formula  space group  method  result
monoclinic Sb₄O₆I  C2/m  r²SCAN+rVV10  ω_p 0.88 eV; v_F,rms 1.50 ×10⁵ m/s; λ × ρ_0 102 ×10⁻¹⁶ Ω m²; lowest plasma frequency ω_p 0.39 eV; ħω_p (max) 1.15 eV; ρ × λ (best axis) 64.4 ×10⁻¹⁶ Ω m²
NaBeAs  P63/mmc  r²SCAN shifted to the HSE06 gap  calculated absorption onset energy minus bandgap 0.58 eV; direct absorption onset at α = 10 μm⁻¹ 2.65 eV; linear absorption coefficient (direct transitions, 589 nm) 0.00 per μm; ideal PCE at 0.5 μm absorber thickness (direct transitions only) 12.3 %